DFT results

compound  space group  method  remark  energy of mixing from NaNbO3 and NaTaO3 in the R-3 structure [meV/atom]
rhombohedral ordered NaTa0.5Nb0.5O3  R3  DFT (LDA)  doubtful: it includes the strain energy of another functional's geometry  0.921